Computed values

We ran r2SCAN meta-GGA on an O atom (bonded to 1 In, 1 Ga and 1 Zn; 3.87 Å from the defect) at an O vacancy holding two H (charge +2; as one H on metal and a hydroxyl; the missing O was bonded to 2 Ga and 1 Zn; nearest metals Ga at 1.9 Å, Ga at 1.9 Å, Zn at 2.6 Å, In at 3.6 Å and Ga at 3.8 Å) in InGaZnO₄ in a low-density amorphous state at 5.24 g/cm³ (remark: not checked against measurements; a learned potential made the glass; without the cell's charged background, about 0.2 eV higher per unit of positive charge; with the core hole its sign may differ) and found that its O 1s binding energy shift in the initial-state approximation, relative to the O mean in the pristine film is 0.22 eV and its O 1s binding energy shift in the initial-state approximation, relative to the same atom without the defect is 0.21 eV. When the band of the O-H stretch of weakly hydrogen-bonded OH bonded to Si (the lower in wavenumber of 2 such; one mode per cell) at the reacting site after the step O-H* + MoOCl4 → O-MoOCl3* + HCl on α-cristobalite SiO2(101) with 4.9 single silanols per nm² (1.6 nm² cell) is calculated with DFT (PBEsol) (remark: not checked against measurements; the product may have lower forms; rough, from few k-points), the per-cell infrared absorption intensity summed over x and y in the surface plane is 930 km/mol. We ran DFT (PBEsol) on the Ru impurity on the (110) surface of Mo (molybdenum) [Im3̄m] ((5 4 1̄) vicinal slab, no reconstruction, steps ∥ [11̄1], terraces 11.5 Å across, 1 Ru/8.1 Å of step, Ru-for-Mo substitution in the surface layer at mid-terrace) and found that its local magnetic moment on Ru is 0.0 μ_B. We ran r²SCAN on HSE06 geometries on a Ti dopant on a Si site neighboring a H interstitial defect in beta-trisilicon tetranitride (charge 0, spin 1/2, about Cs symmetry, nucleus: Si with 4 N at 1.67 to 1.74 Å, 3.2 Å from the atom with the most spin) and found that its ∫(ρ↑ − ρ↓) dV over the atom's Voronoi cell is 0.008 electrons. When a surface Hf atom (bonded to 6 O, and to N of the adsorbate; 1.1 Å below the adsorbate-free surface's top heavy atom) beside intact adsorbed SiMe2(NMe2)2 on bare monoclinic HfO2(-111) (coverage 0.76 per nm²) is calculated with r²SCAN ΔSCF on r²SCAN+rVV10 geometries (remark: its lab check passed, but had no case like this; at best metastable, as a reacted form is lower; less sure for a transition metal in a compound), the Hf 4f7/2 BE shift from the substrate signal is 0.19 eV, the initial-state part of BE(Hf 4f7/2) − BE(substrate Hf 4f7/2) is 0.19 eV and the final-state term of ΔE_B(Hf 4f7/2) relative to the substrate peak is 0.00 eV. We ran r²SCAN+rVV10 on one Co atom on free-standing graphene with a single C vacancy, at 4% biaxial tension (at the transition state for passing through) (remark: the spin state depends on the k-mesh) and found that its m_Hirshfeld(Co) is 0.00 μ_B and its total spin moment M_tot is 0 μ_B. When Zr at the Σ7 (21-30)[0001] symmetric tilt grain boundary in hcp Ru (one solute atom per 0.61 nm²) is calculated with RPBE (remark: only its sign in r2SCAN was checked against measurements; the host has moments that may be an artifact), the change in ideal work of separation per segregant atom, Rice-Wang thermodynamic model, segregant remaining at its as-fractured site (negative if embrittling) is 0.45 eV. When the reaction OH* + BuSH → SBu* + H2O (BuSH = butanethiol) on hydroxylated m-ZrO₂(1̄11) with 4.5 bridging OH/nm² (A = 1.33 nm², P = 10 Pa) is calculated with transition-state theory on rev-vdW-DF2//r²SCAN+rVV10 (remark: not checked against measurements), the Arrhenius activation energy for product desorption into the gas phase at 250 °C is 0.93 eV and the decadic logarithm of the rate constant for release of the gaseous product from the surface in s⁻¹ at 250 °C is 7.4.